compound	symmetry	theory	remark	total-energy difference E − E(ordered R-3m) [meV/atom]
MgZnO2	Imma	optB88-vdW	doubtful: it includes the strain energy of another functional's geometry	-1.643